| Compound | Space group | Theory | VB1–VB2 splitting [eV] |
|---|---|---|---|
| Ba3CoScO6 | No. 167 | r2SCAN+U | 0.00 |
| Li3BiBr6 | No. 5 | r2SCAN+rVV10 | 0.42 |
| ZnIn2Te2S2 | No. 1 | r2SCAN+rVV10 | 0.28 |
| Th2H2TeS2 | No. 166 | r2SCAN+rVV10 | 0.03 |
| TlCaGaO4 | No. 63 | r²SCAN | 0.00 |
| Cs3LaY2S6 | C2/m | r2SCAN+rVV10 | 0.00 |
| SmEr3S6 | No. 11 | r²SCAN | 0.35 |
| GaSe2 | No. 1 | r2SCAN+rVV10 | 0.40 |
| C20H14SSe | No. 2 | r2SCAN+rVV10 | 0.02 |
| Y2GeBr2 | R-3m | r2SCAN+rVV10 | 0.00 |
| AgScSe2 | No. 113 | r²SCAN | 0.54 |
| C20H12ClFO2S | No. 2 | r2SCAN+rVV10 | 0.36 |